DFT results

IrSi (space group Pnma), F trapped at a vacancy of Si
functional: RPBE on rescaled r2SCAN geometries
remark: not checked against measurements
common logarithm of the vacancy content per matrix atom that puts half of the F in F–vacancy complexes at 100 °C: -28.9
common logarithm of the vacancy content per matrix atom that puts half of the F in F–vacancy complexes at 400 °C: -16.4
common logarithm of the vacancy content per matrix atom that puts half of the F in F–vacancy complexes at 800 °C: -10.6